DFT results

Within HISS, an O dangling bond (backed by one Si) with Cl in place of the O near the interface of SiO2 on Si(110) (5.8 Å into the amorphous SiO2 from interface 1) (remark: one site in one model; not checked against measurements) is found to have a ΔE_pass vs. Cl2 and O2 molecules, Fermi level at the Si midgap (exothermic < 0) of -0.41 eV.